DFT results

Q: What does mBJ give for Li2PbMgAsPO8 (P3, No. 143)?
A: The me* is 0.84 m_e.

Task: estimate the GLLB-SC result for BiSbS3 (C2).
Answer: me* 0.36 m_e

Q: What does r²SCAN give for ordered YSc0.5In1.5N3 (C2, No. 5) (+0.8% uniaxial strain parallel to [001])?
A: The me* is 0.19 m_e.

Task: estimate the rSCAN result for Ba2ZrPbO6 (P4/mmm, No. 123) (under biaxial strain of +2.4% in the (001) plane, other dimensions fixed).
Answer: me* 0.21 m_e

Task: estimate the r²SCAN result for Ca4GeN4 (P21/c, No. 14) (-1.5% biaxial strain parallel to (010)).
Answer: me* 0.39 m_e

Task: estimate the SCAN result for AlOCl (Pmmn).
Answer: me* 0.39 m_e

Task: estimate the GGA-PBE result for ordered InSe0.5S0.5 (Pmn21, No. 31) (-1.6% biaxial strain parallel to (001)).
Answer: me* 0.30 m_e

Task: estimate the rev-vdW-DF2 result for GeSc4Te7 (P-3m1, No. 164).
Answer: me* 0.61 m_e